formula; system; theory; remark; total Bader charge of the molecule [e]; molecular bond distance d_mol [angstrom]; maximum atomic displacement of the glass [angstrom]; ΔE_strain of the amorphous host [eV]
amorphous TiSi2O6; one HCl molecule, at one cell's bottleneck, in a ring of 2 Ti, 4 Si and 6 O atoms, centred 1.8 Å from the nearest atom of the undisturbed glass, closest contact H to O 2.14 Å, at the transition state; r²SCAN+rVV10; "a learned potential made the glass; for the intact gas, which may also react with the glass"; 0.02; 1.279; 0.87; 0.71